Calculated properties

| formula | symmetry | theory | real part of the dielectric constant at a wavelength of 633 nm | imaginary part of the dielectric constant at a wavelength of 633 nm |
|---|---|---|---|---|
| cubic Ru<sub>2</sub>ZnSb | Fm-3m | DFT-r2SCAN | 9.7 | 15 |
| V6InGe | Pm-3 | DFT-r2SCAN | 7.9 | 27 |
| monoclinic Ac<sub>2</sub>AgIn<sub>3</sub> | Cm | DFT-r2SCAN | 2.4 | 21 |
| Sr2AuTe | Cmcm | r2SCAN+rVV10 | 6.1 | 2.2 |
| trigonal CaLaNi<sub>2</sub>As<sub>2</sub> | P-3m1 | DFT-r2SCAN | 3.9 | 13 |
| monoclinic Ca<sub>2</sub>Pd<sub>2</sub>Cu | C2/c | DFT-r2SCAN | -4.2 | 12 |
| YCuBi2 | P4/nmm | r2SCAN+rVV10 | 4.2 | 21 |
| orthorhombic Hf<sub>2</sub>Pd<sub>3</sub>Pt<sub>3</sub> | Pmmm | DFT-r2SCAN | 34 | 34 |
| tetragonal TaV<sub>2</sub>Mn<sub>3</sub> | P4/mmm | DFT-r2SCAN | 5.5 | 26 |
| hexagonal LaMg<sub>3</sub>Zn<sub>3</sub> | P6<sub>3</sub>/m | DFT-r2SCAN | -18 | 25 |
| tetragonal VCoAl<sub>5</sub> | P4/mmm | DFT-r2SCAN | 1.9 | 20 |
| tetragonal Rh<sub>6</sub>In<sub>2</sub>C | P4/mmm | DFT-r2SCAN | -9.9 | 27 |